Calculations on rhombohedral ZrTi₃Mo₆Cr₂ [#160] (keeping the Hf₃ZrMo₆Cr₂ lattice) with r²SCAN yield a nearest-neighbor distance averaged over all atoms of 2.745 Å and an average nearest-neighbor distance at the 16-coordinate Ti site of 3.116 Å.
With r²SCAN, we obtain for monoclinic Ba₂CN₂Br₂ [#12] ((001) biaxial strain, ε_∥ = -1.5%, ε_⊥ = 0) a nearest-neighbor distance averaged over all atoms of 2.243 Å, a minimum first-shell distance around Br of 3.225 Å and a distance from Br to its farthest first-shell neighbor of 3.990 Å.
Calculations on Ta2O5 [Cmmm] (+1.8% shear strain between [100] and [010]) with PBEsol yield a nearest-neighbor distance averaged over all atoms of 1.930 Å, a minimum first-shell distance around Ta of 1.900 Å and a distance from Ta to its farthest first-shell neighbor of 2.195 Å.
Calculations on tetragonal RbLiCl₂ [#129] (+2.4% [001] uniaxial strain, lateral dimensions fixed) with r²SCAN yield a nearest-neighbor distance averaged over all atoms of 2.650 Å, a minimum first-shell distance around Rb of 3.372 Å and a distance from Rb to its farthest first-shell neighbor of 3.958 Å.